Computed values

At the r²SCAN+rVV10//rev-vdW-DF2 level, the reaction OSiO* → SiO* + O* on Si-terminated IrSi(011) (axes b < a < c) (remark: not checked against measurements) shows a reaction energy (each species adsorbed separately) of 1.31 eV.